1. titanium vanadium oxide (TiVO$_{4}$) (I4$_{1}$md): r²SCAN-L (remark: doubtful: it includes the strain energy of another functional's geometry) enthalpy of mixing ΔH$_{mix}$ from the P42/mnm end members VO$_{2}$ and TiO$_{2}$ 18.97 meV per atom